First-principles data

adsorbed HCN on θ-CuAl2(101) with mixed Al/Cu termination; detailed balance with unit sticking on rev-vdW-DF2 (remark: this method missed its lab check on binding energies); log10 of the desorption rate constant in s⁻¹ (200 °C): 1.6; log10 of the desorption rate constant in s⁻¹ (300 °C): 4.3; log10 of the desorption rate constant in s⁻¹ (400 °C): 6.2
AlF3 adsorbed on the Rh (100) facet; detailed balance with unit sticking on r2SCAN+rVV10//rev-vdW-DF2 (remark: the same calculation in rev-vdW-DF2 missed its lab check on binding energies); log10 of the desorption rate constant in s⁻¹ (200 °C): -2.0; log10 of the desorption rate constant in s⁻¹ (300 °C): 1.0; log10 of the desorption rate constant in s⁻¹ (400 °C): 3.1
AlH3 on Al/Ru-terminated RuAl(110); detailed balance with unit sticking on optB88-vdW//rev-vdW-DF2 (remark: the same calculation in rev-vdW-DF2 missed its lab check on binding energies); log10 of the desorption rate constant in s⁻¹ (200 °C): -22.8; log10 of the desorption rate constant in s⁻¹ (300 °C): -16.1; log10 of the desorption rate constant in s⁻¹ (400 °C): -11.4
Al(iPr-amd)(CH3)2 adsorbed on Al/Cu-terminated η2-CuAl(001) (axes b < c < a), iPr-amd: N,N'-diisopropylacetamidinate; detailed balance with unit sticking on r2SCAN+rVV10//rev-vdW-DF2 (remark: the same calculation in rev-vdW-DF2 missed its lab check on binding energies); log10 of the desorption rate constant in s⁻¹ (200 °C): 8.4; log10 of the desorption rate constant in s⁻¹ (300 °C): 10.8; log10 of the desorption rate constant in s⁻¹ (400 °C): 12.4
CH3I adsorbed on the Al-terminated Ni2Al3(10-11) surface; detailed balance with unit sticking on r2SCAN+rVV10//rev-vdW-DF2 (remark: the same calculation in rev-vdW-DF2 missed its lab check on binding energies); log10 of the desorption rate constant in s⁻¹ (200 °C): 8.2; log10 of the desorption rate constant in s⁻¹ (300 °C): 9.2; log10 of the desorption rate constant in s⁻¹ (400 °C): 9.9
CH4 adsorbed on Ir(100); detailed balance with unit sticking on r2SCAN+rVV10//rev-vdW-DF2 (remark: the same calculation in rev-vdW-DF2 missed its lab check on binding energies); log10 of the desorption rate constant in s⁻¹ (200 °C): 10.6; log10 of the desorption rate constant in s⁻¹ (300 °C): 10.8; log10 of the desorption rate constant in s⁻¹ (400 °C): 10.9
SiCl3CH3* on tetragonal MoSi2(110) (Mo/Si termination); detailed balance with unit sticking on r2SCAN+rVV10//rev-vdW-DF2 (remark: the same calculation in rev-vdW-DF2 missed its lab check on binding energies); log10 of the desorption rate constant in s⁻¹ (200 °C): 0.8; log10 of the desorption rate constant in s⁻¹ (300 °C): 3.5; log10 of the desorption rate constant in s⁻¹ (400 °C): 5.4
HMe-amd adsorbed on Al-terminated NiAl(100), HMe-amd: N,N'-dimethylacetamidine; detailed balance with unit sticking on RPBE//rev-vdW-DF2 (remark: the same calculation in rev-vdW-DF2 missed its lab check on binding energies); log10 of the desorption rate constant in s⁻¹ (200 °C): 2.5; log10 of the desorption rate constant in s⁻¹ (300 °C): 5.6; log10 of the desorption rate constant in s⁻¹ (400 °C): 7.7
SiCl3I adsorbed on the Si-terminated Mo5Si3(110) surface; detailed balance with unit sticking on optB88-vdW//rev-vdW-DF2 (remark: the same calculation in rev-vdW-DF2 missed its lab check on binding energies); log10 of the desorption rate constant in s⁻¹ (200 °C): 9.8; log10 of the desorption rate constant in s⁻¹ (300 °C): 10.9; log10 of the desorption rate constant in s⁻¹ (400 °C): 11.6
AlH2Cp adsorbed on Al-terminated D023-ZrAl3(110); detailed balance with unit sticking on r2SCAN+rVV10//rev-vdW-DF2 (remark: the same calculation in rev-vdW-DF2 missed its lab check on binding energies); log10 of the desorption rate constant in s⁻¹ (200 °C): -9.7; log10 of the desorption rate constant in s⁻¹ (300 °C): -4.9; log10 of the desorption rate constant in s⁻¹ (400 °C): -1.6
ScCl3/ScSi(010) (Sc/Si-terminated, axis convention c < a < b); detailed balance with unit sticking on rev-vdW-DF2 (remark: this method missed its lab check on binding energies); log10 of the desorption rate constant in s⁻¹ (200 °C): -24.1; log10 of the desorption rate constant in s⁻¹ (300 °C): -16.9; log10 of the desorption rate constant in s⁻¹ (400 °C): -11.8
NO on Hf/N-terminated HfN(100); detailed balance with unit sticking on RPBE//rev-vdW-DF2 (remark: the same calculation in rev-vdW-DF2 missed its lab check on binding energies); log10 of the desorption rate constant in s⁻¹ (200 °C): -8.0; log10 of the desorption rate constant in s⁻¹ (300 °C): -3.7; log10 of the desorption rate constant in s⁻¹ (400 °C): -0.6